Simulation summary

DD-PBE0 on HSE06 geometries run on wurtzite GaN, complex of an interstitial beryllium atom and an iron substitutional on gallium, charge +1, spin 2, about Cs symmetry, nucleus: Be with 3 N at 1.65 to 1.77 Å, 1 Fe at 2.24 Å and 4 Ga at 2.27 to 2.61 Å, part of the defect, 2.24 Å from the atom with the most spin finished: ⁹Be Fermi contact parameter = 0.43 MHz, axial hyperfine constant (A∥ − a_iso)/2 of the ⁹Be nucleus = -0.80 MHz, CQ(⁹Be) = 1.76 MHz, spin-up minus spin-down electron count in the atom's Voronoi cell = -0.004 electrons